First-principles data

Crystal & Space group & Theory & Mean electron mass [m_e] \\
\hline
TiSiO4 & P-421m & PBEsol & 1.99 \\